crystal	space group	system	method	remark	result
OH-terminated α-cristobalite SiO2(101) with 4.9 single Si-OH groups per nm²	-	band of the bend of OH bonded to Si (mixed with the Si-O stretch of OH bonded to Si; motion of the slab's own bonds; the 2nd highest in wavenumber of 3 such; one mode per cell) at the reacting site before the step Ge-O-H* + Hf(NMe2)4 → Ge-O-Hf(NMe2)3* + HNMe2 (earlier: GeCl4 binds at O-H and loses Cl as HCl, then H2O replaces the grafted group's Cl with OH, releasing HCl (three times)), simulation cell of 1.6 nm²	rev-vdW-DF2	not checked against measurements	infrared intensity (per cell, field normal to the surface) 0.4 km/mol
the transition state in the aqueous cleavage of the Ge-O bond of GeH(SiH3)2-OH (a cluster model of SiGe) by H2O2 (keeping its O-O bond)	-	3 further explicit waters, etchant at 1 mol/L, direct path with no adduct; at this point: Ge-O forms, Ge-O breaks and 4 H transfers	ωB97M-V/SMD//B3LYP-D4	-	Ge-O Wiberg bond order (bond to the leaving group) 0.49; intrinsic atomic orbital charge on the central Ge 0.48 e; intrinsic atomic orbital charge on the leaving O -0.90 e; Ge-O Wiberg bond order (forming bond) 0.31
hydroxylated (001) face of monoclinic-phase HfO2 bearing 7.6 bridging OH groups per square nanometer	-	C atom (in C11H24HfN3; bonded to 3 H and N; C-N 1.47 Å; one of 2 alike) of reacted HfCp(NMe2)3 (turned into C11H24HfN3 (with H from the slab, on Hf and O)), adsorbed at a surface density of 0.95 × 10¹⁴ per cm²	r²SCAN ΔSCF on r²SCAN+rVV10 geometries	not checked against measurements; other products may be lower	core-level C 1s binding-energy shift (relative to C bonded to 3 H and N in gaseous HfCp(NMe2)3) -0.38 eV; initial-state part of the C 1s shift (relative to C bonded to 3 H and N in gaseous HfCp(NMe2)3) 0.74 eV; final-state (screening) part of the C 1s shift (relative to C bonded to 3 H and N in gaseous HfCp(NMe2)3) -1.12 eV
SiOₓ (amorphous, x = 1.5, cell formula Si44O66)	-	reaction Si-O + H2 → Si-H + H-O of one molecule with one Si-O bond, one typical site, bond length 1.63 Å, attacked Si bound to 3 O and 1 Si, leaving O bound to 2 Si with a bond angle of 146°	r²SCAN+rVV10	this method missed its lab check on reaction energies; the glass is a bond-switching model	free energy of reaction (each gas at 1 bar, 25 °C) 2.20 eV; free energy of reaction (each gas at 1 bar, 400 °C) 2.67 eV; free energy of reaction (each gas at 1 bar, 900 °C) 3.30 eV
free-standing (001) slab of polar orthorhombic (Pca21) Hf0.5Zr0.5O2 with 6 cation layers	-	polar axis ∥ c, Hf–Zr alternating planes, 1×2 cell, 2(OH⁻ on +P face + H⁺ on −P face), 1 Zn on Hf and 1 V_O per 53 Å² cell, dopants away from both surfaces in the middle layers	PBEsol on r²SCAN+rVV10 geometries	not checked against measurements; the doped film is only metastable; includes a rearrangement of a face	solution energy (taking up wurtzite ZnO and giving off monoclinic HfO2) 1.122 eV per Zn
substitutional defect Zn_Hf in an unsupported 1T-HfS2 sheet one monolayer thick	-	-	r²SCAN+rVV10	a carrier spreads over the cell; one charge is never the lowest in HSE06 (negative U); such values missed their lab check	transition level above valence band (0/-1) 0.89 eV; transition level below conduction band (0/-1) 0.74 eV; transition level relative to the vacuum level (0/-1) -5.82 eV; transition level above valence band (-1/-2) 0.60 eV; transition level below conduction band (-1/-2) 1.02 eV; transition level relative to the vacuum level (-1/-2) -6.11 eV
SrF2 (111) surface	-	reaction Sr(TMEDA)* + 2 F* → Sr vacancy + SrF2(TMEDA)(g) (TMEDA = tetramethylethylenediamine) at a top Sr atom (originally bonded to 7 F), cell area 1.29 nm²	r²SCAN+rVV10	not checked against measurements	desorption energy of the etch product 6.24 eV
perovskite-phase KNbO3	-	biaxially strained (111) film, ε = -2%, space group R3m, pseudo-cubic frame with a ≤ b ≤ c	PBEsol on r²SCAN+rVV10 geometries	this method missed its lab check	optical permittivity along a 5.67; optical permittivity along b 5.67; optical permittivity along c 5.67
Al3Sc	Pm-3m	L12 structure, under a constant hydrostatic pressure of 4 GPa, in tension along [100], other stresses relaxed, stress and strain counted from the hydrostatic state	DFT-r2SCAN	past the first instability in r2SCAN	strain enthalpy (at 15% tensile strain) 177.4 meV/atom; strain enthalpy (at 17.5% tensile strain) 224.2 meV/atom; strain enthalpy (at 20% tensile strain) 273.2 meV/atom; strain enthalpy (at 22.5% tensile strain) 324.7 meV/atom; strain enthalpy (at 25% tensile strain) 378.1 meV/atom; strain enthalpy (at 27.5% tensile strain) 432.6 meV/atom
AbA BcB-stacked Janus bilayer MoSSe (S-Mo-Se/Se-Mo-S)	-	strain: +2% biaxial, stacking order: bottom → top, anions: uppercase	optB86b-vdW	not checked against measurements	valence band maximum relative to the vacuum above -5.921 eV; conduction band minimum relative to the vacuum above -4.877 eV
HfSiO4 (hafnium silicate)	I4_1/amd	silicon–yttrium complex (Si_Hf–Y_Hf), charge -1, atom: Si with 5 O at 1.72 to 1.98 Å and 1 Si at 2.59 Å, part of the defect	r²SCAN ΔSCF	such values missed their lab check; the frozen core may make Si's shifts 10 to 20% too large	core-level Si 2p binding-energy shift (relative to the perfect crystal) 2.16 eV; initial-state part of the Si 2p shift (relative to the perfect crystal) 2.52 eV; final-state (screening) part of the Si 2p shift (relative to the perfect crystal) -0.36 eV
(010) β-Ga2O3 hydroxylated to 5.8 bridging and 5.8 terminal OH/nm²	-	C atom (in C9H17N2Zr; bonded to 3 H and N; one of 4 alike) of the adsorbed product of the step O-H* + ZrCp(NMe2)3 → O-Zr(C5H5)(NMe2)2* + HNMe2, adsorbed at a surface density of 0.73 × 10¹⁴ per cm²	PBEsol ΔSCF on r²SCAN+rVV10 geometries	not checked against measurements; the product may have lower forms	core-level C 1s binding-energy shift (relative to C bonded to 3 H and N in gaseous ZrCp(NMe2)3) -0.50 eV
InMe3 adsorbed on bare GaP(110)	-	coverage 0.80 per nm², reacted: split into InC2H6 (on P) and CH3 (on Ga), 1 In-C bond opened	RPBE-D3//r²SCAN+rVV10	the same calculation in r2SCAN+rVV10 missed its lab check; other products may be lower	reactive adsorption energy from the gas (negative if exothermic) -1.61 eV
Cl-modified monolayer MoS2 (8.6 Cl/nm²)	-	recoil ejection of MoCl5 from the surface, single 1.24 eV recoil event, entire MoCl5 fragment knocked perpendicularly away from the surface, initially held by 1 Mo–S bond with its Mo atom 1.66 Å lower than the highest atom, lateral cell area 1.40 nm², 0 K	r²SCAN molecular dynamics	-	rise of the MoCl5 (at 810.12 fs) 3.51 Å; rise of the MoCl5 (at 958.75 fs) 4.00 Å
wurtzite GaN with Mg on 16.7% of the cation sites and Ti on 16.7% of the cation sites	-	(0001) film at +2% biaxial strain, one quasi-random Ga32Mg8Ti8N48 cell, lowest unconstrained path found for polarization reversal in 48 formula units	HSE06 on r²SCAN+rVV10 geometries	not checked against measurements	switching barrier 70.6 meV per formula unit
gaseous GeMe3(OAc)	-	name: (acetato)trimethylgermane	binary-encounter-Bethe (BEB) theory on Hartree-Fock orbitals with an ωB97M-V threshold	not checked against measurements	total electron-impact ionization cross section at 10 eV 0.0117 Å²; total electron-impact ionization cross section at 12 eV 0.307 Å²; total electron-impact ionization cross section at 15 eV 1.44 Å²